DFT results

At the r²SCAN level, rhombohedral cadmium metastannate (+1.2% uniaxial strain parallel to [1-100]) shows a strain-induced change in total energy of 1.028 meV/atom and a σ (uniaxial, tension positive) of 2.109 GPa.
At the EAM (force field) level, the W-Mo compound W5Mo (C2/m, No. 12) (under biaxial strain of +3.6% in the (100) plane) shows a strain-induced change in total energy of 66.17 meV/atom and a direction-averaged in-plane stress σ_ip (positive for tension) of 17.50 GPa.
According to GFN1-xTB (tight binding), AuRh7 (Fm-3m) (-2.4% uniaxial strain along [110]) has a strain-induced change in total energy of 4.259 meV/atom and a σ (uniaxial, tension positive) of -4.423 GPa.
According to PET-OMAD-S (machine-learned potential), Ag5Cu3 (P2/m) (+0.8% biaxial strain in the (001) plane) has a strain-induced change in total energy of 0.783 meV/atom and a direction-averaged in-plane stress σ_ip (positive for tension) of 1.059 GPa.
At the PBEsol level, Ga3AlPAs3 (Pmm2) (+1.5% uniaxial strain along [100]) shows a strain-induced change in total energy of 1.683 meV/atom and a σ (uniaxial, tension positive) of 1.689 GPa.
At the PET-OMAD-S+D3(BJ) (machine-learned potential) level, WMo2S2Te4 (P3m1, No. 156) (+2% uniaxial strain parallel to [11-20]) shows a strain-induced change in total energy of 4.052 meV/atom and a σ (uniaxial, tension positive) of 3.025 GPa.
According to r²SCAN, the mercury tantalum oxide HgTa2O6 (P42/mnm, No. 136) (under biaxial strain of -1.5% in the (001) plane) has a strain-induced change in total energy of 4.852 meV/atom and a direction-averaged in-plane stress σ_ip (positive for tension) of -3.805 GPa.
At the r²SCAN level, the zirconium cobalt nitride Zr8Co2N (C2/m, No. 12) (-2.4% uniaxial strain parallel to [010]) shows a strain-induced change in total energy of 5.484 meV/atom and a σ (uniaxial, tension positive) of -3.996 GPa.
At the HSE06+D3 level, scandium oxyiodide (ScOI) (C2/m, No. 12) ((100) in-plane biaxial strain of -3%, no out-of-plane cell relaxation) (remark: doubtful: two programs disagree under rVV10) shows a strain-induced change in total energy of 22.41 meV/atom.
At the PET-OMat-S (machine-learned potential) level, B2Al2NP3 (P3m1, No. 156) (-0.5% uniaxial strain parallel to [11-20]) shows a strain-induced change in total energy of 0.226 meV/atom and a σ (uniaxial, tension positive) of -1.064 GPa.
At the SevenNet-l3i5 (machine-learned potential) level, the scandium oxide Sc6O (P-31m, No. 162) (under biaxial strain of -3.6% in the (0001) plane) shows a strain-induced change in total energy of 29.11 meV/atom and a direction-averaged in-plane stress σ_ip (positive for tension) of -5.918 GPa.
At the rev-vdW-DF2 level, C6N4 (P21/c) (+1.6% biaxial strain in the (010) plane, other dimensions held) shows a strain-induced change in total energy of -0.121 meV/atom and a direction-averaged in-plane stress σ_ip (positive for tension) of 0.338 GPa.